Calculated properties

At the DFT-LDA level, ordered Mg0.75Cd0.25IrRhAl [P-43m] shows a calculated band gap of 0.0 eV.